Experimentally, Pb3O4 (P42/mbc) has a band gap of 2.1 eV (n-type). HSE06 predicts that niobium substituting for lead (6-fold site) in tetragonal lead(II,IV) oxide (on 1 of 12 sublattice sites) (remark: doubtful: the run may have ended in a false, metastable or unconverged electronic or spin state) has a calculated widest DOS gap near the Fermi level EF of 0.855 eV, a calculated gap between the highest occupied and lowest unoccupied levels of 0.000 eV, a total spin moment per cell of 0.000 μ_B and a maximum atom-resolved spin moment of 0.000 μ_B.
r²SCAN+D3(BJ) predicts that a freestanding sheet of Hf2ZrSe6 (C2/m, monoclinic) (2-layer stack) has a valence band maximum below the vacuum level of 5.90 eV.